Simulation summary

Compound  Space group  System  Method  Remark  Result
Al0.75Sc0.25N in the NaCl (B1) structure containing 4.17% zinc and 4.17% hafnium on the metal sites  -  zero stress, one Al32Sc12Hf2Zn2N48 special quasirandom structure (SQS)  r2SCAN+rVV10  this method missed its lab check  energy above the wurtzite phase 147.3 meV per formula unit
InP  F-43m  recoiling In atom, bonded to 4 P, 144-atom cell at 0 K, kicked along [0.27 -0.77 1], 48° from pointing at a bonded neighbour, on a line that passes 1.0 Å from the In atom 4.0 Å ahead  r2SCAN molecular dynamics  -  max. PKA displacement (E_PKA = 6.91 eV) 2.38 Å; max. PKA displacement (E_PKA = 8.29 eV) 2.61 Å; max. PKA displacement (E_PKA = 9.95 eV) 2.86 Å; max. PKA displacement (E_PKA = 11.9 eV) 3.19 Å; max. PKA displacement (E_PKA = 14.3 eV) 3.81 Å; max. PKA displacement (E_PKA = 15.7 eV) 5.28 Å
diffusion of the pair of substitutional Cu and a vacancy on Al sites in bulk CsCl-type IrAl  -  -  DFT (PBEsol)  not checked against measurements  E_mig 2.55 eV
ordered Ga0.125Al0.875N  Cm  sodium at the gallium position, atomically ordered alloy  hybrid DFT (HSE06)  the host's gap may be too narrow  (+/0) donor level above the valence band 0.85 eV; (+/0) donor level below the conduction band 4.38 eV; (0/-) acceptor level above the valence band 1.32 eV; (0/-) acceptor level below the conduction band 3.91 eV
Sn-doped InAs (F-43m, 5.6×10²⁰ cm⁻³, 3.12% of As sites substituted)  -  neutral dopants in a periodic supercell, lattice constants fixed at the undoped r2SCAN+rVV10 values, without SOC  TASK on r2SCAN geometries  not checked against measurements; the mass is rough, as the band is strongly mixed  v_doped/v_undoped (band velocity at the Fermi surface, supercell folding corrected) 1
a-InGaZnO4 obtained at a quenching rate of 3 K ps⁻¹  -  Ga atom (with a share of the trapped electrons; neighbours O at 1.90, 1.98 and 1.98 Å; nearest metal Zn at 2.42 Å; 1.75 Å from the defect) at an O vacancy with one H 2.2 Å away (charge -1; as H on metal; the missing O was bonded to 1 In, 1 Ga and 2 Zn; the metals nearest to the vacant site are Ga at 1.7 Å, Zn at 1.8 Å, Zn at 2.3 Å, In at 2.4 Å and Zn at 2.9 Å)  LAK on r2SCAN geometries  such values missed their lab check; a learned potential made the glass; metals trap two of the electrons, and in HSE06 such forms are almost never as stable as charge +1  ⁷¹Ga quadrupolar coupling constant C_Q -34.1 MHz; asymmetry ηQ of the quadrupole coupling tensor 0.85
amorphous In-Zn oxide (In:Zn = 1:1)  -  H atom (neighbours In at 1.82 Å (which has 5 O), In at 2.08 Å (5 O), In at 2.25 Å (5 O); nearest O at 2.29 and 2.46 Å) at an O vacancy with one H 3.4 Å away (charge -1; as H on metal; the missing O was bonded to 3 In and 1 Zn; the metals nearest to the vacant site are Zn at 1.6 Å, In at 1.9 Å, In at 1.9 Å, In at 2.8 Å and In at 3.4 Å)  DFT (r2SCAN)  such values missed their lab check, which had only other elements; a learned potential made the glass; it may ionize in a larger cell; metals trap two of the electrons, and in HSE06 such forms are almost never as stable as charge +1  ²H quadrupolar coupling constant (C_Q) 0.045 MHz; asymmetry ηQ of the quadrupole coupling tensor 0.69
4H-SiC(0001) with each surface Si atom singly terminated by hydrogen  -  band of the Si-H stretch of SiH bonded to three C (4 modes per cell) at the reacting site after the step Si-H* + Hf(NMe2)4 → Si-Hf(NMe2)3* + HNMe2, computational cell 1.0 nm² in area  r2SCAN+rVV10  the product may have lower forms  min. harmonic freq. in the band 2136 cm-1; harmonic wave number of the uppermost mode in the band 2150 cm-1; harmonic wavenumber ν̃ probed by a surface-normal electric field 2150 cm-1; harmonic wavenumber ν̃ probed by an in-plane electric field 2145 cm-1
amorphous In-Zn oxide (In:Zn = 2:1)  -  O atom (of a hydroxyl; neighbours In at 2.21 Å (which has 6 O), In at 2.30 Å (5 O), In at 2.37 Å (6 O); H at 0.970 Å; 0.97 Å from the defect) at interstitial H (charge +1; as a hydroxyl; nearest metals In at 2.6 Å, In at 2.6 Å, In at 2.9 Å, In at 3.4 Å and In at 3.5 Å)  r2SCAN with a full core hole  such values missed their lab check; a learned potential made the glass  change in oxygen K-edge X-ray absorption onset energy from that of the same atom without the defect 2.15 eV; E_centroid(with defect) − E_centroid(without defect) for the same atom's O K-edge absorption 0.88 eV
SiH2I2 at Ni-terminated Ni2Si(100) (δ phase, b < a < c axis convention) precovered by 13.4 Si per nm²  -  slab area 1.05 × 10⁻¹⁴ cm² per cell  rev-vdW-DF2  this method missed its lab check on clean surfaces  adsorption energy, with more negative values meaning stronger binding -0.63 eV
rhombohedral lanthanum aluminum oxide  R-3c  migration of the vanadium interstitial, path: the lowest for long-range travel along one line, charge +2  DFT (r2SCAN)  rough, as the host's stress is far from linear; a rival form or path lies close; the supercell may bias an open shell's anisotropy; not checked against measurements  lowest principal component of the activation elastic dipole tensor, transition state minus the orientation average of the ground state (positive if the crystal expands) -9.5 eV; second-largest eigenvalue of the migration dipole tensor P_sad − ⟨Pgs⟩, ground state averaged over its orientations, positive sign for dilation -6.3 eV; highest principal value of the activation elastic dipole tensor (saddle point minus orientation-averaged ground state, positive for expansion) 23.6 eV
Al0.75Sc0.25N:Zn,Zr (8.33 and 8.33 cat%, respectively), layered hexagonal structure with the layers fixed flat  -  zero stress, one Al28Sc12Zr4Zn4N48 special quasirandom structure (SQS)  DFT (PBEsol)  not checked against measurements  a 3.450 Å; lattice parameter c 4.340 Å
the reaction SiH2Br2* → SiH2Br* + Br* on Sc/Si-terminated ScSi(010) (axes c < a < b)  -  -  r2SCAN+rVV10//rev-vdW-DF2  the same calculation in rev-vdW-DF2 missed its lab check; an adsorbate has partly split; it probably has a faster way to split; no saddle was found on the path  ΔE_max of the proposed path vs. adsorbed reactant 0.00 eV
the reaction O3* → O2* + O* on Ir(111) precovered with 2.9 PF3 per nm²  -  1.03 nm² cell  rev-vdW-DF2  not checked against measurements; a stray imaginary mode, so a lower structure may lie near; an adsorbed state may be short-lived; it may split as it lands  reaction energy with each species adsorbed separately -2.10 eV
N2O* → NO* + N* on Rh(111) with 2.5 Me-amd per nm²  -  1.57 nm² cell, Me-amd: N,N'-dimethylacetamidinate  optB88-vdW//rev-vdW-DF2  the same calculation in rev-vdW-DF2 missed its lab check on clean surfaces' barriers  reaction barrier measured from the adsorbed reactant 0.30 eV; reverse activation barrier from the separately adsorbed products 2.03 eV; transition-state energy referenced to the vapour-phase reactant -0.69 eV
amorphous In-Ga-Zn oxide (In:Ga:Zn = 5:1:6)  -  Zn atom (bonded to 4 O; 2.13 Å from the defect) at an O vacancy (charge +2; the missing O was bonded to 2 In and 2 Zn; nearest metals Zn at 2.1 Å, In at 2.2 Å, In at 2.3 Å, Zn at 2.4 Å and Zn at 3.2 Å)  DFT (r2SCAN)  such values missed their lab check; a learned potential made the glass  C_Q(⁶⁷Zn) -18.2 MHz; asymmetry ηQ of the quadrupole coupling tensor 0.75